Computed values

When HCl attack on a Ga(OH)2(H2O)-NH2 cluster representing GaN with Ga–N bond rupture in aqueous medium (via initial addition of the incoming ligand to the metal, 1 M etchant as a preformed complex, 3 added explicit waters) is calculated with r²SCAN-D4/SMD//B3LYP-D4 (remark: this method missed its lab check; the change with temperature is unreliable; the metal has fewer neighbors than in many solids, so may react far more easily than its film; the metal may hold too few waters; ωB97M-V's barriers on metals are below measured ones), the log10 of the per-bond transition state theory rate in s⁻¹ at 80 °C with 1 M preformed etchant complex is 7.3.

When tetrakis(dimethylamido)zirconium adsorbed on hydroxylated (-111) surface of monoclinic ZrO2, with 4.5 bridging OH groups per nm² (surface cell area 1.33 nm²) is calculated with transition-state theory on optB88-vdW//r²SCAN+rVV10 (remark: not checked against measurements; includes a rearrangement of the surface), the Arrhenius activation energy Ea,des for desorption of the intact molecule, T = 250 °C is 2.68 eV, the log10 k_des (k_des in s⁻¹) for desorption of the intact molecule at 150 °C is -6.4, the log10 k_des (k_des in s⁻¹) for desorption of the intact molecule at 250 °C is -0.2, the log10 k_des (k_des in s⁻¹) for desorption of the intact molecule at 350 °C is 3.9 and the log10 k_des (k_des in s⁻¹) for desorption of the intact molecule at 450 °C is 6.8.

When the complexation reaction [HfF3(H2O)5]⁺ + F⁻ → [HfF4(H2O)2] + 3 H2O in water is calculated with PBE0-D3(BJ)/SMD//B3LYP-D4 with 12 explicit outer waters (remark: the same calculation in ωB97M-V/SMD missed its lab check; the method's mean absolute error on like measurements is 2.2 log units), the log K for binding at 25 °C is 7.1.

When an O atom (bonded to 1 In, 1 Ga and 1 Zn; 3.75 Å from the defect) at an O vacancy holding one H (charge +1; as H on metal; the missing O was bonded to 1 In and 3 Zn; nearest metals Zn at 1.9 Å, In at 1.9 Å, Zn at 2.0 Å, Zn at 3.1 Å and Zn at 3.2 Å) in low-density amorphous InGaZnO4 (4.75 g/cm³) is calculated with DFT (r2SCAN) (remark: not checked against measurements; a learned potential made the glass; without the cell's charged background, about 0.2 eV higher per unit of positive charge; with the core hole its sign may differ), the initial-state O 1s core-level binding energy shift relative to the O average in the defect-free film is 0.27 eV and the initial-state contribution to the O 1s binding energy shift, referenced to the same atom with no defect present is -0.20 eV.

We ran HISS on a hole-induced peroxide defect (self-trapped holes, net charge +2) in amorphous In-Ga-Zn oxide of atomic ratio In:Ga:Zn = 3:1:2 (on atoms within a few Å of an O site at the top of the valence band, originally bonded to Ga at 1.86 Å, Zn at 1.98 Å, Zn at 2.16 Å, In at 2.21 Å, Fermi level at the conduction band minimum, against the perfect film) (remark: a learned potential made the glass; not checked against measurements, and a related check on crystals missed; one site in one model) and found that its charged-state formation energy (q = +2) is 3.32 eV.

We ran scalar-relativistic PBE0 on an isolated Cd⁰–Ba⁰ atom pair (lowest state found, head-on (180° c.m. scattering), c.m. energies) (remark: not checked against measurements) and found that its distance of closest approach r0 at E = 1 eV is 2.737 angstrom, its distance of closest approach r0 at E = 3 eV is 2.341 angstrom, its distance of closest approach r0 at E = 10 eV is 1.921 angstrom, its distance of closest approach r0 at E = 30 eV is 1.584 angstrom, its distance of closest approach r0 at E = 100 eV is 1.255 angstrom and its distance of closest approach r0 at E = 300 eV is 0.996 angstrom.

We ran TASK on a near-interface dangling-bond defect on a Si atom bonded to three O atoms, in SiO2 on (001) silicon (model 4) (within non-crystalline SiO2, 3.3 Å from interface no. 1) (remark: one site in one model; its depth differs with its charge; the same calculation in HSE06 missed its lab check) and found that its effective correlation energy U for defect charge q = 0 is 1.56 eV.

We ran PBE0-D3(BJ) on gaseous [ZnFCl]2 and found that its Zn-F bond distance, center to ligand is 1.920 angstrom, its Zn-Cl bond distance, center to ligand is 2.076 angstrom, its intrinsic atomic orbital (IAO) charge of the central Zn atom is 1.47 e, its QTAIM atomic charge q(Zn) at the central atom is 1.30 e and its separation of the two central atoms is 2.918 angstrom.

When RuCpEt(CO)2 adsorbed on hydroxylated anatase TiO2(001), with 4.7 terminal OH per nm² (coverage 0.78 × 10¹⁴ cm⁻², molecular state) is calculated with r²SCAN+rVV10 (remark: not checked against measurements; the real surface's reconstruction is left out), the adsorption energy (negative if bound) is -0.83 eV.

When the gas-phase dissociative ionization e⁻ + WO2F2 → WO2F + F⁺ + 2 e⁻ is calculated with B2GP-PLYP-D3(BJ)//ωB97X-D3(BJ) (remark: not checked against measurements), the thermochemical threshold Eth(0 K) is 23.47 eV.

We ran RPBE + a wind-force scattering model on the exchange of a solute Zr atom with a neighboring Cu vacancy in Cu [Fm-3m, #225] (2.53 Å hop along (0, 0.5, 0.5) in fractional coordinates) (remark: the same calculation in r2SCAN missed its lab check; may depend on the cell's size) and found that its wind effective valence times resistivity, K, with the current parallel to the atomic jump (negative sign for a wind force along the electron flow) is -252 μΩ-cm.

When the reaction Ru(EtCp)(dmpd) → Ru(dmpd)* + EtCp* (Ru(EtCp)(dmpd) = (2,4-dimethylpentadienyl)(ethylcyclopentadienyl)ruthenium) at a full inhibitor layer of ethanol (bound by EtOH → C2H5O* + ½ H2; 6.7 per nm²), less one molecule per cell, on pristine (100) surface of TiN (in-plane cell area 1.78 nm², pressure of the gas 10 Pa) is calculated with transition-state theory on rev-vdW-DF2//r²SCAN+rVV10 (remark: not checked against measurements; a surface atom is drawn up, over an unknown barrier; from a constrained structure, not a true saddle; its electronic state is in doubt; with estimated vibrations), the Arrhenius activation energy for reaction from the adsorbed state (250 °C) is 4.54 eV, the base-10 logarithm of the unimolecular rate constant from the adsorbed state in s⁻¹ at 250 °C is -29.9 and the log10 of the probability of reaction per gas-surface collision at 250 °C is -44.0.

When indium-doped Al0.75Sc0.25N, rocksalt phase, doping level 12.5% of cation sites (fully relaxed, single Al30Sc12In6N48 SQS) is calculated with r²SCAN+rVV10 (remark: this method missed its lab check), the energy relative to the wurtzite phase is 232.5 meV per formula unit.

We ran ωB97M-V//ωB97X-D3(BJ) on gaseous Ru(acac)(cod) (name: (acetylacetonato)(1,5-cyclooctadiene)ruthenium) and found that its energy of the optimised cation relative to the vertically ionised molecule is -0.32 eV and its anion energy change on optimisation from the neutral molecule's geometry is -0.06 eV.

We ran PBEsol at r²SCAN's lattice on the hydrogen–strontium complex (H_i–Sr_Hf) in HfZrO4 [Pc, #7] (polar orthorhombic phase, Hf and Zr in alternate (001) planes, charge -3, C1 symmetry, local vibrational mode: the 3rd highest of 3) and found that its harmonic vibrational frequency is 1065 cm^-1.

We ran LAK on r²SCAN geometries on an O atom (bonded to 2 Ga and 1 Zn; 2.71 Å from the defect) at interstitial H (charge -1; as H on metal; nearest metals Ga at 1.6 Å, Ga at 2.1 Å, Ga at 3.0 Å, Ga at 3.1 Å and Zn at 3.3 Å) in amorphous Ga-Zn oxide (Ga:Zn = 5:1) (remark: such values missed their lab check; a learned potential made the glass; usually not the lowest form at this charge; includes a lasting rearrangement of the glass) and found that its nuclear quadrupole coupling constant C_Q of ¹⁷O is 4.45 MHz.

When the (10-13)[1-210] symmetric tilt grain boundary in AlB2-type TiB2 is calculated with PBEsol + Landauer transport (remark: the same calculation in r2SCAN missed its lab check on pure metals' clean boundaries; its magnetic state is unsure), the RA of the spin-up channel alone is 7.58 fΩ m² and the spin-down areal resistance is 7.59 fΩ m².

We ran optB88-vdW//rev-vdW-DF2 on the reaction Ru(C6H6)(chd)* → Ru(cyclo[CH2CHCHCHCHCH])(C6H6)* + H* on Ru(0001) precovered with 1.3 chd per nm² (1.59 nm² cell, chd: 1,3-cyclohexadiene) (remark: the same calculation in rev-vdW-DF2 missed its lab check on clean surfaces' barriers; the search may have missed a lower arrangement of the layer) and found that its transition-state energy relative to the adsorbed reactant is 0.85 eV and its ΔETS relative to the clean surface (gas-phase reference for both) is 0.12 eV.

We ran DLPNO-CCSD(T)/CBS//B3LYP-D4 plus ωB97M-V/SMD solvation on the aqueous-phase reaction between Si(OH)3(OCH3) and HF forming CH3OH and SiF(OH)3 (1 mol dm⁻³ in pure water, undissociated forms, no explicit solvent) (remark: checked against only a few measurements; the continuum hydrates HF too weakly) and found that its reaction free energy at 25 °C is -43.6 kJ/mol.

We ran B3LYP-D4/C-PCM on the transition state in the aqueous cleavage of the Ge-Si bond of GeH2(SiH3)-SiH3 (a cluster model of SiGe) by HF2⁻ with NH4⁺ (3 further explicit waters, etchant at 1 mol/L, its parts already together, direct path with no adduct; at this point: Ge-F forms, Ge-Si breaks and H transfer) and found that its length of the Ge–Si bond to the leaving group is 3.210 angstrom, its magnitude of the imaginary frequency ν‡ is 147 cm^-1, its Ge-F distance (forming bond) is 1.885 angstrom and its angle θ between the incipient bond and the bond to the leaving group (LG) is 163 deg.

We ran DFT (r2SCAN) on Zn/Ti co-substituted wurtzite AlN with cation-site fractions of 8.33% Zn and 8.33% Ti (film orientation (0001), 0% biaxial strain, Al40Zn4Ti4N48 simulation cell, one quasi-random structure) (remark: the same calculation in HSE06 missed its lab check) and found that its calculated band-gap energy (counting any defect levels) is 2.02 eV.

We ran r²SCAN+rVV10 on a 3-atom In cluster on a free monolayer of MoS2, with one top S in 16 missing (unreacted with the surface) (remark: this method missed its lab check; only one of the forms has an atom in the vacancy; a much lower form may have been missed; the heaped form may be barely stable, or a saddle; the flat form isn't level) and found that its energy of the heaped or upright form less the flat-lying form is 2.29 eV.

When gaseous Pd(hfac) (name: (hexafluoroacetylacetonato)palladium) is calculated with r²SCAN-D4//ωB97X-D3(BJ) (remark: not checked against measurements), the vertical ionization potential is 8.75 eV, the adiabatic IP is 8.40 eV, the vertical electron affinity is 1.51 eV, the adiabatic electron affinity EA_ad is 1.70 eV and the vertical detachment energy (VDE) of the anion is 2.60 eV.

When an In atom (bonded to 6 O; to 5 O without the defect; 2.99 Å from the defect) at interstitial H (charge -1; as H on metal; nearest metals Ga at 1.8 Å, In at 2.1 Å, Zn at 2.6 Å, Zn at 2.7 Å and In at 3.0 Å) in In-Ga-Zn oxide (amorphous, 2:1:1 metal atomic ratio) is calculated with LAK on r²SCAN geometries (remark: such values missed their lab check, which had only other elements; a learned potential made the glass; usually not the lowest form at this charge), the ¹¹⁵In C_Q is 240 MHz.